{"formula": "GeSb2Se4", "sg": "No. 160", "xc": "rev-vdW-DF2", "remark": "doubtful: the gap is so narrow that the bands may be inverted", "hole mass (harmonic mean over directions) [m_e]": 0.146}
{"formula": "wurtzite indium antimonide (11-20)", "case": "4.5 Å film", "experiment": "InSb (zincblende, F-43m): electron affinity 4.6 eV (300 K)", "xc": "LDA", "electron affinity [eV]": 3.93}
{"formula": "Ga4InAs5", "sg": "No. 8", "xc": "RPBE", "calculated gap between filled and empty levels [eV]": 0.000}
{"formula": "PbAlZr4 (11-20)", "sg": "No. 187", "case": "10.0 Å film", "xc": "PBEsol", "mean distance to the nearest neighbour [Å]": 2.869, "distance between the film's outermost nuclei [Å]": 8.529, "shortest distance between two atoms [Å]": 2.790}